Simulation summary

With rVV10, we obtain for a 2D form of hexagonal BN in P-6m2 (N = 4 layers) a cleavage energy of 0.47 J/m^2.